First-principles data

formula, space group, case, functional, remark, result
ordered Sn0.5Ge0.5Te, No. 43, "(100) face, 6.5 Å thick", DFT-LDA, doubtful, work function Φ 4.80 eV
D019 Fe3Ga, P63/mmc, "(10-10) surface, 4.4 Å film", HSE, -, calculated energy gap 0.00 eV
Cu2CoSiO5, No. 12, -, r2SCAN+rVV10, -, largest single-site spin moment (m_max) 2.648 μB
AgCd2GaSe4, No. 121, "(100) face, 9.0 Å thick", HSE, -, E_vac − E_VBM 6.39 eV
Sr2Ni2As2N, No. 12, -, r2SCAN+rVV10, -, E_form -0.79 eV per atom
Rh5Pt7, No. 12, "palladium-on-platinum substitution (next to 6 Pt and 6 Rh), 1-in-21 replacement", r²SCAN, -, unit cell dimension a 11.66 Å; b-axis lattice constant 3.867 Å; unit-cell parameter c 8.704 Å; mean distance between the dopant and its 12 nearest neighbours 2.748 Å; relative variation of the volume per atom -0.085 %
Na2CdSTe, P3m1, "(11-20) surface, 11.4 Å film", N12-SX, -, calculated energy gap 2.53 eV
Al7PAs6, No. 160, -, WC, -, calculated max. energy gap near EF 1.283 eV; calculated electronic gap between occupied and empty levels 1.283 eV
rock-salt GaTe, Fm-3m, "B substituting for Te, 1 in 16", r2SCAN+D3(BJ)-ATM+SOC, doubtful: it includes the strain energy of another functional's geometry, substitution energy E_sub 2.68 eV
AuAgSn4, No. 12, "gallium-on-tin substitution, 1-in-16 replacement", GGA-PBEsol, -, substitution energy E_sub 0.06 eV
Th2Pd2In, P4/mbm, -, PET-MAD-S 1.6 (machine-learned potential), -, Voigt–Reuss–Hill shear modulus 31.63 GPa; Young's modulus (Voigt–Reuss–Hill average) 86.27 GPa; single-crystal elastic constant C11 139.2 GPa; single-crystal elastic constant C12 84.02 GPa; single-crystal elastic constant C13 92.80 GPa; single-crystal elastic constant C33 133.1 GPa
Na4BaAs2, No. 166, "(11-20) face, 12.5 Å thick", GGA-PBEsol, -, γ_surf 0.46 J/m2